Computed values

We ran r2SCAN+rVV10 on Br1 Te3 (P-1, No. 2) and found that its average Bader volume per Te atom is 35.1 Å^3 and its average Bader volume per Br atom is 37.8 Å^3.

We ran DFT-r2SCAN on In1 Rh4 Ti5 (P4/mmm, No. 123) and found that its average Bader volume per Ti atom is 10.5 Å^3, its average Bader volume per Rh atom is 20.1 Å^3 and its average Bader volume per In atom is 24.4 Å^3.

We ran DFT-r2SCAN on Ti3Pd4Zn2 (C2/m) and found that its average Bader volume per Ti atom is 10.0 Å^3, its average Bader volume per Pd atom is 19.2 Å^3 and its average Bader volume per Zn atom is 14.5 Å^3.

We ran r2SCAN+rVV10 on Al2 Sb6 Sr5 (Pbam, No. 55) and found that its average Bader volume per Sr atom is 20.6 Å^3, its average Bader volume per Al atom is 12.7 Å^3 and its average Bader volume per Sb atom is 49.1 Å^3.

We ran DFT-r2SCAN on monoclinic cesium hydrogen sulfate and found that its average Bader volume per Cs atom is 36.5 Å^3, its average Bader volume per H atom is 1.4 Å^3, its average Bader volume per S atom is 3.7 Å^3 and its average Bader volume per O atom is 18.0 Å^3.

When Ag1 Nb1 S3 (P-1, No. 2) is calculated with r2SCAN+rVV10, the average Bader volume per Ag atom is 18.7 Å^3, the average Bader volume per Nb atom is 11.8 Å^3 and the average Bader volume per S atom is 21.6 Å^3.

When Al3 Ru1 Y2 (P6_3/mmc, No. 194) is calculated with DFT-r2SCAN, the average Bader volume per Y atom is 16.1 Å^3, the average Bader volume per Ru atom is 31.9 Å^3 and the average Bader volume per Al atom is 17.0 Å^3.

We ran r2SCAN+U on AcCoAsO6 (C2) and found that its average Bader volume per Co atom is 6.7 Å^3, its average Bader volume per Ac atom is 22.1 Å^3, its average Bader volume per As atom is 5.9 Å^3 and its average Bader volume per O atom is 13.1 Å^3.